DFT results

r2SCAN gives Ba2 S6 U1 (P4_2/nmc, tetragonal) (remark: with most of the surface rearranged) an elongation of the equilibrium shape of 1 and a flatness of the equilibrium shape of 1.42. r²SCAN+rVV10 predicts that Ag1 Cd2 Ga1 Se4 (I-42m, tetragonal) has an energy of a vacancy of Se in a face of 1.32 eV. r2SCAN gives a (010)-oriented surface of Cu6 Ni5 (C2/m, monoclinic) a surface energy of 2.11 J/m². r²SCAN+rVV10 gives Fe1 Te2 V1 (P3m1, trigonal) a volume of 25.9 Å³ per atom.